{"compound": "Ca1 Na3 Te7 Y3", "space_group": "R3m, #160", "method": "r2SCAN+rVV10", "remark": "the crystal is unstable", "tellurium release energy referenced to solid Te [eV per Te atom]": 2.72}
{"compound": "NaScTe2", "space_group": "P-3m1", "method": "DFT-r2SCAN", "tellurium release energy referenced to solid Te [eV per Te atom]": 2.55}
{"compound": "ordered Ba₀.₂Ca₀.₈Te", "space_group": "I4/mmm, #139", "method": "r2SCAN+rVV10", "remark": "the crystal is unstable", "tellurium release energy referenced to solid Te [eV per Te atom]": 3.72}